Computed values

| crystal | space group | method | result | observed |
|---|---|---|---|---|
| B1 S3 Tl1 | P2₁/c | r2SCAN | volumetric mass density 4.68 g/cm3; E_hull (compound itself excluded from the hull) 8 meV per atom; cohesive energy E_c 3.88 eV/atom | - |
| Pd1 Sc4 Zn3 | Im3̄m | r2SCAN | volumetric mass density 5.48 g/cm3; E_hull (compound itself excluded from the hull) 0 meV per atom; cohesive energy E_c 3.61 eV/atom; density of states at the Fermi energy 0.70 per eV per atom | - |
| Mn3 Ni1 | P6₃/mmc | r2SCAN | volumetric mass density 7.16 g/cm3; E_hull (compound itself excluded from the hull) 23 meV per atom; cohesive energy E_c 3.71 eV/atom; density of states at the Fermi energy 0.43 per eV per atom | - |
| β-sodium metaaluminate | - | r2SCAN | volumetric mass density 2.77 g/cm3; E_hull (compound itself excluded from the hull) -107 meV per atom; cohesive energy E_c 5.40 eV/atom | density = 2.693 g/cm³ (β) |
| K3Na(SO4)2 | P-3m1 | r2SCAN+rVV10 | volumetric mass density 2.80 g/cm3; E_hull (compound itself excluded from the hull) -6 meV per atom; cohesive energy E_c 4.43 eV/atom | density = 2.7 g/cm³ (glaserite (aphthitalite)) |
| Ag1 Ba1 F1 Te1 | P4/nmm | r2SCAN+rVV10 | volumetric mass density 6.65 g/cm3; E_hull (compound itself excluded from the hull) -57 meV per atom; cohesive energy E_c 4.41 eV/atom | - |
| HoNiIn5 | P4/mmm | r2SCAN+rVV10 | volumetric mass density 8.72 g/cm3; E_hull (compound itself excluded from the hull) 3 meV per atom; density of states at the Fermi energy 0.41 per eV per atom | - |
| C4 Nb3 Sc1 | Cmmm | r2SCAN | volumetric mass density 6.74 g/cm3; E_hull (compound itself excluded from the hull) -5 meV per atom; cohesive energy E_c 7.45 eV/atom; density of states at the Fermi energy 0.29 per eV per atom | - |
| Mn3 Nb2 Ni1 | P6₃/mmc | r2SCAN | volumetric mass density 7.96 g/cm3; E_hull (compound itself excluded from the hull) 22 meV per atom; cohesive energy E_c 4.63 eV/atom; density of states at the Fermi energy 0.95 per eV per atom | - |
| O12 P2 Se1 Zr2 | Pc | r2SCAN+rVV10 | volumetric mass density 3.45 g/cm3; E_hull (compound itself excluded from the hull) -1 meV per atom; cohesive energy E_c 5.82 eV/atom | - |
| Cs1 In5 S8 | C2/m | r2SCAN+rVV10 | volumetric mass density 4.77 g/cm3; E_hull (compound itself excluded from the hull) -4 meV per atom; cohesive energy E_c 3.66 eV/atom | - |
| Cl1 Cr1 O3 Sr2 | P4/nmm | r2SCAN+U | volumetric mass density 4.72 g/cm3; E_hull (compound itself excluded from the hull) -17 meV per atom | - |
| olivine-type Mg₂SiSe₄ | - | r2SCAN | volumetric mass density 3.97 g/cm3; E_hull (compound itself excluded from the hull) -18 meV per atom; cohesive energy E_c 3.69 eV/atom | - |
| Ga1 Ta1 | Pnma | r2SCAN | volumetric mass density 12.82 g/cm3; cohesive energy E_c 5.65 eV/atom; density of states at the Fermi energy 0.169 per eV per atom | - |
| Al1 H6 Sm1 | R3̄m | HSE06+D3 | volumetric mass density 4.49 g/cm3; E_hull (compound itself excluded from the hull) 0 meV per atom | - |
| Cu3 Si1 Te4 | I4̄2m | r2SCAN | volumetric mass density 5.91 g/cm3; E_hull (compound itself excluded from the hull) -9 meV per atom; cohesive energy E_c 3.31 eV/atom; density of states at the Fermi energy 0.49 per eV per atom | - |